First-principles data

Within harmonic transition-state theory on optB88-vdW//rev-vdW-DF2, the reaction MoO2Br2* → MoO2Br* + Br* on Mo(110) precovered with 3.6 Br per nm² (1.12 nm² cell) (remark: the same calculation in rev-vdW-DF2 missed its lab check on clean surfaces' barriers; the saddle has no imaginary mode on a rigid slab; the layer rearranges into a higher form than its reference, and a lower one may exist; may be too fast, as any rise to the separated fragments isn't counted) is found to have a log10 of the reactive uptake coefficient at 300 °C, excluding site blocking by the layer of 0.0.

MoO2Cl2* → MoO2Cl* + Cl* on O-precovered, Si-terminated tetragonal MoSi2(112) (12.1 O/nm²) (cell cross-section 1.24 nm^2) was studied in harmonic transition-state theory on RPBE//rev-vdW-DF2 (remark: the layer has a lower arrangement that the search missed; the saddle has no imaginary mode on a rigid slab; the surface itself rearranges; the layer rearranges into a higher form than its reference, and a lower one may exist; may include a further rebuilding of the surface; DFT didn't follow the whole path), where its log10 of the reactive uptake coefficient at 300 °C, excluding site blocking by the layer equals -30.9.

the reaction Rh(acac)(cod)* → Rh(CH3C(O)CHC(CH2)O)(cod)* + H* on Rh(111) precovered with 1.3 acac per nm² (1.57 nm² cell, acac: acetylacetonate, cod: 1,5-cyclooctadiene) was studied in harmonic transition-state theory on optB88-vdW//rev-vdW-DF2 (remark: the same calculation in rev-vdW-DF2 missed its lab check on clean surfaces' barriers; any barrier to entering the layer is left out; may be too fast, as any rise to the separated fragments isn't counted), where its log10 of the reactive uptake coefficient at 300 °C, excluding site blocking by the layer equals 0.0.

the reaction NH3* → NH2* + H* on Ir(111) precovered with 1.9 (MeCp) per nm² (1.61 nm² cell) was studied in harmonic transition-state theory on RPBE//rev-vdW-DF2 (remark: any barrier to entering the layer is left out), where its log10 of the reactive uptake coefficient at 300 °C, excluding site blocking by the layer equals -10.1.

Within harmonic transition-state theory on RPBE//rev-vdW-DF2, the reaction CoCp(CO)2* → Co(cyclo[CCHCHCHCH])(CO)2* + H* on Si-terminated CoSi2(111) precovered with 16.1 Si per nm² (1.49 nm² cell) (remark: the barrier may be too high, as the path starts above the reactants' lowest state; the barrier may be too low, as DFT didn't follow the whole path; may be too fast, as any rise to the separated fragments isn't counted) is found to have a common logarithm of the reaction probability per molecule striking the surface from the gas at 300 °C of -15.3.

Within harmonic transition-state theory on RPBE//rev-vdW-DF2, the reaction Ru(C2H5)Cp(CO)2* → Ru(CH3CH)Cp(CO)2* + H* on Ru(0001) precovered with 3.1 C2H5 per nm² (cell cross-section 1.59 nm^2) (remark: the barrier may be too high, as the path starts above the reactants' lowest state; may be too fast, as any rise to the separated fragments isn't counted) is found to have a log10 of the reactive uptake coefficient at 300 °C, excluding site blocking by the layer of -14.5.

Within harmonic transition-state theory on rev-vdW-DF2, the reaction Al(acac)Cl2* → Al(acac)Cl* + Cl* on Al-terminated θ-CuAl2(001) (acac: acetylacetonate) (remark: this method missed its lab check on barriers) is found to have a common logarithm of the reaction probability per molecule striking the surface from the gas at 300 °C of 0.0.

Within harmonic transition-state theory on rev-vdW-DF2, the reaction Ni(CO)4* → Ni(CO)3* + CO* on Ni/Si-terminated NiSi(111) precovered with 2.6 H per nm² (1.16 nm² cell) (remark: this method missed its lab check on clean surfaces' barriers; only an estimate, as no saddle converged; may be too fast, as any rise to the separated fragments isn't counted) is found to have a log10 of the reactive uptake coefficient at 300 °C, excluding site blocking by the layer of 0.0.

the reaction AlH3(N(CH3)3)* → AlH2(N(CH3)3)* + H* on Al/Ni-terminated NiAl(110) precovered with 22.4 Ni per nm² (cell cross-section 0.94 nm^2) was studied in harmonic transition-state theory on r2SCAN+rVV10//rev-vdW-DF2 (remark: the same calculation in rev-vdW-DF2 missed its lab check on clean surfaces' barriers; may include the slab's own magnetism; may be too fast, as any rise to the separated fragments isn't counted), where its common logarithm of the reaction probability per molecule striking the surface from the gas at 300 °C equals 0.0.